Simulation summary

K2BaIrO4 [I-4m2], +2% biaxial strain in the (001) plane by SCAN => magnetic moment per atom 0.00 μ_B/atom
LiNbIrGa [F-43m] by DFT (PBEsol) => conduction-band effective mass 0.28 m_e
W2Ru2Cu3Ni [Cmmm] by DFT (PBEsol) => average DOS within approximately ±0.4 eV of the Fermi level 0.748 states/eV per atom, relative energy vs. Fmmm ordering -3.367 meV/atom
C7H5IO2 [P21], at 4.5 GPa by r2SCAN+D3(BJ) => harmonic average of the effective mass of holes over crystal directions 1.136 m_e